1. SbRh3 (Pm-3m): SCAN volume 15 Å³ per atom
2. Cd2ZnS2Te (P3m1): BEEF-vdW elastic modulus C44 14.57 GPa, Poisson's ratio (Voigt–Reuss–Hill average) 0.340, longitudinal sound speed in the polycrystalline material 3.674 km s⁻¹, transverse acoustic velocity vT in polycrystalline form 1.811 km s⁻¹, elastic-constant Debye temperature TD 199.8 K
3. MoW3N2 (Pmm2): SevenNet-0 (machine-learned potential) volume 12 Å³ per atom
4. L21 MnFe2Ga (Fm-3m): DFT (LDA) (remark: not the ground state) theoretical energy gap 0.0 eV
5. Ta4Al (I4/m): r2SCAN+D3(BJ) density of states N(E) averaged over approximately EF ± 0.2 eV 0.700 states/eV per atom
6. SrCaNI (R3m): PET-MAD-S 1.6 (machine-learned potential) K0 49 GPa
7. Lu3GaAlN5 (I4mm), constrained to the Sc3GaAlN5 lattice: r2SCAN+rVV10 density of states N(E) averaged over approximately EF ± 0.2 eV 0.015 states/eV per atom
8. In4Ga2AlAsSb6 (Cm): PET-MAD-S 1.6 (machine-learned potential) K0 47 GPa
9. IrAsTe (Pmn21), +2% biaxial strain in the (100) plane: SevenNet-0 (machine-learned potential) strain-induced change in total energy 6.838 meV per atom, mean biaxial stress (tension positive) 2.514 GPa
10. Ga2S3 (Imm2), +0.5% biaxial strain in the (001) plane: DFT-PBEsol lowest zone-center optical phonon frequency (negative if imaginary) 77.09 1/cm
11. GaBP2 (P3m1): MS-PBEl me* 0.32 m_e
12. SnSiGe2 (R3m): GFN1-xTB (tight binding) volume 25 Å³ per atom
13. Ta8Al2SiGe (P422): hybrid DFT (HSE06) K0 210 GPa
14. RbScF2BrCl (I4/mmm): DFT-PBEsol static dielectric constant κ 8
15. Pb2VO4 (I4/mmm): DFT-PBEsol volume 13 Å³ per atom
16. Zn5S3Te2 (C2), -3% uniaxial strain along [010]: DFT-PBEsol volume 22 Å³ per atom
17. ZrMnCoGe (F-43m): GAM G_VRH 109.9 GPa, Hill Young's modulus EH 273.9 GPa, elastic modulus C11 316.6 GPa, elastic modulus C12 112.0 GPa, elastic modulus C44 115.2 GPa, Poisson's ratio (Voigt–Reuss–Hill average) 0.247
18. TiMoGeC3 (P3m1): PET-OMat-S (machine-learned potential) volume 13 Å³ per atom
19. GaAl5P5As (Cm), +1% equibiaxial strain in (001): DFT (r2SCAN) lowest zone-center optical phonon frequency (negative if imaginary) 89.84 1/cm, mean electronic dielectric constant ε∞ 7.852, mean long-wavelength refractive index 2.802
20. cubic RuSe2: LAK theoretical energy gap 0.7 eV [measured: band gap 0.9 eV]
21. Ba2TaVN6 (Amm2): HSE12s hole effective mass (harmonic mean over directions) 0.593 m_e, maximum zone-centre vibrational frequency of the computational cell 1261 1/cm
22. KCdI2Br (P4/mmm): DFT-PBEsol ΔEf -1.1 eV/atom
23. LaPdGe2Si (I4mm), +2% biaxial strain in the (100) plane: HISS theoretical energy gap 0.0 eV
24. Ti3Sn (Pm-3m), +1.6% equibiaxial strain in (001): DFT (r2SCAN) ρ 6.040 g cm⁻³, nearest-neighbor distance averaged over all atoms 2.924 Å, smallest first-neighbour distance of tin 2.924 Å, longest Sn bond length in the first coordination shell 2.985 Å, strain perpendicular to the (001) plane -2.590 % [measured: unstrained Ti3Sn (P63/mmc): density 6 g/cm³]